Calculated properties

native W oxide modelled as amorphous WO3 at an OH density of 4.1 nm⁻², after the reaction O-H* + MoOF4 → O-MoOF3* + HF, H2 adsorbed, 1.46 nm² of surface per supercell; transition-state theory on optB88-vdW//r²SCAN+rVV10 (remark: not checked against measurements; one patch of a glass that a learned potential made; the precursor's own reaction is doubtful); Ea(molecular desorption, 250 °C) in the Arrhenius rate law: 0.09 eV; log10 of the molecular desorption rate constant in s⁻¹ at 150 °C: 11.3; log10 of the molecular desorption rate constant in s⁻¹ at 250 °C: 11.5; log10 of the molecular desorption rate constant in s⁻¹ at 350 °C: 11.6; log10 of the molecular desorption rate constant in s⁻¹ at 450 °C: 11.7